Calculated properties

r²SCAN predicts that RhTiZr (space group Imma) has a Zr 4d partial density of states at the Fermi level per eV per Zr atom of 0.77, a Ti 3d partial density of states at the Fermi level per eV per Ti atom of 0.93 and a Rh 4d partial density of states at the Fermi level per eV per Rh atom of 0.21.
r²SCAN predicts that Pt6Rh2W (space group P42/mnm) has a bulk modulus of 282 GPa.
r2SCAN+rVV10 gives Br3ClH2Np2 (space group P3m1) a V/N of 23.1 Å3/atom.
r2SCAN+rVV10 gives K2Ce2CrSe6 (space group C2/m) a calculated bandgap energy of 0.00 eV.
r²SCAN predicts that Ce3LiNa3S8 (space group R-3m) has a mh* (ab plane) of 1.8 m0 and a m*h,∥c of 2.2 m0.
HSE predicts that Co2Fe3Cr(PO4)6 (space group R3) has a largest magnitude of the magnetisation integrated over one Fe-centred atomic sphere of 4.04 μB, a largest magnitude of the magnetisation integrated over one Co-centred atomic sphere of 3.15 μB, a largest magnitude of the magnetisation integrated over one Cr-centred atomic sphere of 1.66 μB and a largest magnitude of the magnetisation integrated over one O-centred atomic sphere of 0.13 μB.
r2SCAN+rVV10 gives Cs3K3CdCl8 (space group R-3m) an average Bader volume of Cs of 38.0 Å3, an average Bader volume of K of 21.5 Å3, an average Bader volume of Cd of 16.4 Å3 and an average Bader volume of Cl of 35.8 Å3.
r²SCAN predicts that F3In2 (space group C2/m) has an elastic constant C11 of 48.7 GPa, an elastic constant C12 of 21.7 GPa, an elastic constant C13 of 28.5 GPa, an elastic constant C22 of 98.1 GPa, an elastic constant C23 of 26.9 GPa and an elastic constant C33 of 57.9 GPa.
r²SCAN gives CrMnRu (space group Imma) a perceptual lightness L* of 84, a CIE 1976 a* coordinate of 2, a color parameter b* of 1 and a C*ab of 2.
r2SCAN+rVV10 gives Ag3Cs3Sb2 (space group R-3m) a per-atom electron population of the occupied Cs(5p) states of 6.0, a DOS-weighted average of E − E_VBM over occupied Cs 5p states of -9.21 eV, a per-atom electron population of the occupied Ag(4d) states of 9.9, a DOS-weighted average of E − E_VBM over occupied Ag 4d states of -3.81 eV, a per-atom electron population of the occupied Sb(5s) states of 1.7 and a DOS-weighted average of E − E_VBM over occupied Sb 5s states of -8.18 eV.
r²SCAN gives Cu2Ge (space group P-62m) a nearest-neighbour bond length d(Cu–Ge) of 2.45 Å.
r²SCAN gives EuH6KN3 (space group P21/c) a nearest-neighbour bond length d(N–H) of 1.02 Å, a nearest-neighbour bond length d(Eu–N) of 2.56 Å and a nearest-neighbour bond length d(K–N) of 2.97 Å.
r2SCAN+rVV10 gives C18H20Ag2N8 (space group P-1) a nearest-neighbour bond length d(N–H) of 1.03 Å, a nearest-neighbour bond length d(C–H) of 1.08 Å, a nearest-neighbour bond length d(C–N) of 1.16 Å, a shortest C–C distance of 1.38 Å and a nearest-neighbour bond length d(Ag–C) of 2.04 Å.
r2SCAN+U gives AgAlF6Ni (space group P-31c) a bulk/shear modulus ratio of 3.06, a longitudinal speed of sound of 4.55 km s⁻¹, a shear wave velocity of 2.17 km s⁻¹, a mean sound speed of 2.44 km s⁻¹, a Debye characteristic temperature of 309 K and a lower limit of lattice thermal conductivity of 0.89 W m⁻¹ K⁻¹.
r²SCAN gives Tl3U (space group Pm-3m) a calculated bandgap energy of 0.00 eV. Experiment gives it a band gap of 0 eV (AuCu3 type, metallic, no gap).
r2SCAN+rVV10 predicts that La4AsNSe2 (space group P2/m) has a mean Bader charge on lanthanum atoms of 1.61 e, a mean Bader charge on arsenic atoms of -1.76 e, a mean Bader charge on nitrogen atoms of -1.87 e and a mean Bader charge on selenium atoms of -1.40 e.
r²SCAN gives AlFeMnSi (space group Pmmm) a per-atom electron population of the occupied Mn(3d) states of 5.9, a normalized first moment of the occupied Mn 3d projected density of states about EF of -2.79 eV, a per-atom electron population of the occupied Fe(3d) states of 6.9, a normalized first moment of the occupied Fe 3d projected density of states about EF of -2.85 eV, a per-atom electron population of the occupied Al(3p) states of 2.4 and a normalized first moment of the occupied Al 3p projected density of states about EF of -5.12 eV.
r2SCAN+rVV10 predicts that CuTe4Y5 (space group I4/m) has a free-carrier plasma energy without interband screening of 1.81 eV, a smallest eigenvalue of the unscreened plasma frequency tensor of 1.58 eV, a lowest bulk plasmon energy of 15.61 eV, a solar absorptance at zero transmittance of 59 %, a visible light transmittance of a 10 nm film of 55 % and an energy width ΔE of the hyperbolic window of 0.00 eV.
r²SCAN predicts that Fe14GaSi (space group P4/mmm) has a calculated bandgap energy of 0.00 eV.
r²SCAN predicts that CsF6HgRh (space group P312) has a non-SOC r2SCAN band gap of 2.01 eV.
r2SCAN+U predicts that HKMn2O9P2 (space group P21/m) has a VBM offset between the two spin channels of 1.07 eV and an onset of opposite-spin states above the bottom of the conduction band of 2.43 eV.
r2SCAN+U+rVV10 gives TlMnAuCl6 (space group C2) a calculated smallest valence-to-conduction band separation at the same k-point of 1.03 eV and a calculated electronic band gap Eg with SOC included of 0.92 eV.
r²SCAN predicts that VMoB2 (space group Amm2) has an elastic constant C44 of 229 GPa, an elastic constant C55 of 215 GPa and an elastic constant C66 of 268 GPa.
r2SCAN+rVV10 predicts that RbPuSn2F8 (space group P2/m) has a conduction-band effective mass along b of 12 m0.
r²SCAN predicts that CuPt3Sr4 (space group Pmm2) has a worst-axis resistivity scaling figure of merit ρ0 × λ of 44.5 ×10⁻¹⁶ Ω m².
r²SCAN predicts that Ni2AlSi (space group P21) has a volume-normalized absorption cross section of a small nanosphere in water (400–700 nm) of 13 μm²/μm³ and a volume-normalized absorption cross section of a small nanosphere in water (700–1350 nm) of 4.5 μm²/μm³.
r2SCAN shifted to the HSE06 gap gives CaO8Zn7 (space group P3m1) a real part of the refractive index at 589 nm with the electric field perpendicular to c of 2.00 and a real part of the refractive index for E ∥ c at 589 nm of 1.99.
r²SCAN predicts that AlCuF6 (space group R-3) has a bulk modulus of 56 GPa.
r²SCAN predicts that Li3N3Np (space group Pm-3m) has an average Bader volume of Li of 3.5 Å3, an average Bader volume of Np of 14.7 Å3 and an average Bader volume of N of 18.4 Å3.
r²SCAN predicts that Sr(AsF6)2 (space group Pm-3m) has an energy above the convex hull of 93 meV atom⁻¹, an atomization energy per atom of 3.84 eV per atom and a crystallographic density Dx of 3.24 g/cc.
r²SCAN gives CoCr2Se4 (space group C2/m) a hole mass along the b-axis of 0.62 m0, a hole eff. mass (5° from ab-plane normal) of 0.78 m0 and a hole band mass in a direction inclined at 5° to [100] of 1.6 m0.
r²SCAN predicts that HNa3Po (space group Pm-3m) has an electron density-of-states effective mass of 0.58 m0, an effective DOS Nc (T = 300 K) of 1.1e+19 cm^-3, a splitting between the lowest and second-lowest conduction bands of 2.31 eV, an effective mass (holes) of 0.72 m0, a density of states effective mass of holes of 2.9 m0 and a VB effective density of states at 300 K of 1.2e+20 cm^-3.